First-principles data

Task: estimate the DLPNO-CCSD(T)/CBS//B3LYP-D4 plus ωB97M-V/SMD solvation result for the aqueous cleavage of the Si-Sn bond of SiH3-SnH3 (a cluster model of SiGeSn) by water (3 further explicit waters, in pure water, direct path with no adduct) (remark: this method missed its lab check; the change with temperature is unreliable).
Answer: per-bond log10 TST rate (rate in s⁻¹) in water alone at T = 80 °C -0.7 and per-bond log10 TST rate (rate in s⁻¹) in water alone at T = 160 °C 0.6

Q: What does LC-ωPBE-D3(BJ)/SMD//B3LYP-D4 give for the aqueous cleavage of the Sn-O bond of Sn(OH)3-OSn(OH)3 (a cluster model of SnO2) by acid hydrolysis with H3O⁺ (no further explicit waters, etchant at 1 mol/L, hydrolysis) (remark: this method missed its lab check; the change with temperature is unreliable; the metal has fewer neighbors than in many solids, so may react far more easily than its film; the metal may hold too few waters; with so few waters the separated reactants lie too high, so the etchant seems too reactive; ωB97M-V's barriers on metals are below measured ones; forms with a further bridge, which can be much lower, were left out)?
A: The log10 of the pseudo-first-order Eyring rate constant per bond in s⁻¹ at 80 °C and 1 mol/L etchant is 5.2 and the log10 of the pseudo-first-order Eyring rate constant per bond in s⁻¹ at 160 °C and 1 mol/L etchant is 6.6.

Task: estimate the DLPNO-CCSD(T)/CBS//B3LYP-D4 plus ωB97M-V/SMD solvation result for HF-induced splitting of GeH3-SnH3 (GeSn model cluster) at its Ge–Sn bond under aqueous conditions (direct mechanism with no adduct intermediate, 3 additional explicit waters, etchant concentration 1 mol/L) (remark: this method missed its lab check; the change with temperature is unreliable).
Answer: log10 of the pseudo-first-order Eyring rate constant per bond in s⁻¹ at 80 °C and 1 mol/L etchant -11.9

Task: estimate the PBE0-D3(BJ)/SMD//B3LYP-D4 result for the aqueous cleavage of the Si-O bond of Si(OH)3-OSi(OH)3 (a cluster model of SiO2) by acid hydrolysis with H3O⁺ (no further explicit waters, etchant at 1 mol/L, associative path) (remark: this method missed its lab check; the change with temperature is unreliable; with so few waters the separated reactants lie too high, so the etchant seems too reactive).
Answer: log10 of the pseudo-first-order Eyring rate constant per bond in s⁻¹ at 80 °C and 1 mol/L etchant -1.5 and log10 of the pseudo-first-order Eyring rate constant per bond in s⁻¹ at 160 °C and 1 mol/L etchant 1.3

Task: estimate the LC-ωPBE-D3(BJ)/SMD//B3LYP-D4 result for aqueous Ti–N bond cleavage by HF and H3O⁺ in the Ti(OH)3-NH2 cluster model of an oxidized titanium nitride surface (pathway with the new ligand coordinating to the metal first, 3 additional explicit waters, preformed etchant complex at 1 mol/L) (remark: this method missed its lab check; the change with temperature is unreliable; the metal has fewer neighbors than in many solids, so may react far more easily than its film; the metal may hold too few waters; ωB97M-V's barriers on metals are below measured ones).
Answer: common logarithm of the transition-state theory (TST) rate per bond per second with 1 molar pre-associated etchant at 80 °C 6.4

Q: What does LC-ωPBE-D3(BJ)/SMD//B3LYP-D4 give for HF2⁻-induced splitting of Y(OH)F(H2O)-OY(OH)2(H2O) (Y2O3 model cluster) at its Y–O bond under aqueous conditions (3 additional explicit water molecules, 1 M etchant, pathway in which the metal first binds the incoming group) (remark: this method missed its lab check; the change with temperature is unreliable; rough, as its top isn't a saddle; the metal has fewer neighbors than in many solids, so may react far more easily than its film; the metal may hold too few waters; ωB97M-V's barriers on metals are below measured ones; forms with a further bridge, which can be much lower, were left out)?
A: The log10 of the pseudo-first-order Eyring rate constant per bond in s⁻¹ at 80 °C and 1 mol/L etchant is 6.9.

Q: What does LC-ωPBE-D3(BJ)/SMD//B3LYP-D4 give for the aqueous cleavage of the Si-Si bond of SiF-Si across the dimer of a nine-atom cage cut from Si(100) and capped with H (a cluster model of silicon) by water (3 additional explicit water molecules, pure water, direct pathway without an adduct) (remark: this method missed its lab check; the change with temperature is unreliable; a lower path may exist)?
A: The per-bond log10 TST rate (rate in s⁻¹) in water alone at T = 80 °C is -3.4 and the per-bond log10 TST rate (rate in s⁻¹) in water alone at T = 160 °C is -2.0.

Q: What does PBE0-D3(BJ)/SMD//B3LYP-D4 give for the aqueous cleavage of the Si-O bond of Si(OSi(OH)3)2F-OSi(OH)3 (a cluster model of SiO2) by OH⁻ (3 additional explicit water molecules, 1 M etchant, associative mechanism) (remark: this method missed its lab check; the change with temperature is unreliable)?
A: The log10 of the pseudo-first-order Eyring rate constant per bond in s⁻¹ at 80 °C and 1 mol/L etchant is 3.5.

Task: estimate the LC-ωPBE-D3(BJ)/SMD//B3LYP-D4 result for the aqueous cleavage of the Ge-Si bond of Ge(OSiH3)3-SiH3 (a cluster model of SiGe under its native oxide) by F⁻ (3 additional explicit water molecules, 1 M etchant, associative mechanism) (remark: this method missed its lab check; the change with temperature is unreliable; B3LYP-D4 and ωB97M-V disagree, so the saddle may be misplaced; ωB97M-V's barriers for Ge and SiGe are far above those from measured etch rates).
Answer: log10 of the pseudo-first-order Eyring rate constant per bond in s⁻¹ at 80 °C and 1 mol/L etchant -15.8

Task: estimate the ωB97M-V/C-PCM//B3LYP-D4 result for the splitting of the Ge-Ge bond by HF under aqueous conditions in the GeH2F-GeH3 cluster representing germanium (3 additional explicit water molecules, 1 M etchant, associative mechanism) (remark: this method missed its lab check; the change with temperature is unreliable; ωB97M-V's barriers for Ge and SiGe are far above those from measured etch rates).
Answer: log10 of the pseudo-first-order Eyring rate constant per bond in s⁻¹ at 80 °C and 1 mol/L etchant -9.8

Q: What does PBE0-D3(BJ)/SMD//B3LYP-D4 give for the aqueous cleavage of the Si-Si bond of Si(OH)3-SiH3 (a cluster model of silicon) by HF2⁻ (3 further explicit waters, etchant at 1 mol/L, associative path) (remark: this method missed its lab check; the change with temperature is unreliable)?
A: The log10 of the pseudo-first-order Eyring rate constant per bond in s⁻¹ at 80 °C and 1 mol/L etchant is 3.6.

Q: What does ωB97M-V/C-PCM//B3LYP-D4 give for hydrolytic cleavage of the germanium–tin bond of the GeSn model compound GeF3-SnH3 by H2O in an aqueous medium (model with 3 extra explicit waters, reacting associatively in pure water) (remark: this method missed its lab check; the change with temperature is unreliable)?
A: The per-bond log10 TST rate (rate in s⁻¹) in water alone at T = 80 °C is -14.7 and the per-bond log10 TST rate (rate in s⁻¹) in water alone at T = 160 °C is -11.3.